SnHgS2 in P-3m1, (10-10) surface, 12.6 Å film | r²SCAN+D3(BJ)-ATM | surface energy per unit area 0.39 J/m^2
W3NbSe6Te2 in #156 | r²SCAN+rVV10 | lattice parameter a 3.399 Å | lattice constant c 26.56 Å